YScAlN3 [P3m1] / SevenNet-l3i5 (machine-learned potential) (remark: without LO-TO splitting) / highest phonon wavenumber at q = 0 (without LO–TO splitting): 701 cm^-1
YGaSn [P-62m] / LDA / average volume per atom: 21.8 A^3/atom
Ag2Ni2O3 [P212121] / PBE+U / magnetization M: 0.00 μ_B/atom
V2MnCoP2 [R3m] / MACE-MPA-0 (machine-learned potential) / second-order elastic constant C44: 51.66 GPa
Mn3PtTe4 [C2/m], moments aligned ferromagnetically / LDA / enthalpy of formation: 0.12 eV atom⁻¹
ScTiN2 [R-3m] / AM05 (remark: doubtful: it includes the strain energy of another functional's geometry) / ΔE relative to the P3m1 configuration: -4.112 meV per atom
TiBiFe2O6 [R3] / CHGNet 0.3.0 (machine-learned potential) / average volume per atom: 12.1 A^3/atom
wurtzite AlP [P63mc], +2% uniaxial strain along [1-100] / r2SCAN (remark: without LO-TO splitting) / highest phonon wavenumber at q = 0 (without LO–TO splitting): 432 cm^-1